First-principles data

1. C on Si's site with added H near the interface of SiO2 on Si0.75Ge0.25(001) strained to Si, 3.5 Å into the Si0.75Ge0.25 from interface 1: r²SCAN (remark: one site in one model; not checked against measurements) binding energy (positive if bound) relative to interstitial H 8.3 Å into the Si0.75Ge0.25 (Fermi level at the VBM of Si0.75Ge0.25) 1.14 eV, binding energy (positive if bound) relative to interstitial H 8.3 Å into the Si0.75Ge0.25 (Fermi level at mid-gap of Si0.75Ge0.25) 1.35 eV, binding energy (positive if bound) relative to interstitial H 8.3 Å into the Si0.75Ge0.25 (Fermi level at the CBM of Si0.75Ge0.25) 1.26 eV